Within HSE06, the Vac_O–F_O pair in monoclinic HfO₂ (on the O site with 4 Hf neighbours at a mean 2.20 Å and the O site with 3 Hf neighbours at a mean 2.08 Å, net spin 0 μB at charge -1 and 1 μB at charge -2) is found to have an E(1−/2−) - E_VBM of 5.61 eV and an E_CBM - E(1−/2−) of 0.11 eV.